Computed values

1. Co1 Ge2 La2 (C2/m, #12): r2SCAN meta-GGA (remark: metallic, and in good metals electrons carry most of the heat) bulk modulus divided by modulus of rigidity 1.63, longitudinal acoustic velocity 4.25 km s⁻¹, transverse speed of sound 2.47 km s⁻¹, mean sound velocity v_m 2.74 km s⁻¹, Debye temperature T_D 283 K, κ_L,min 0.62 W m⁻¹ K⁻¹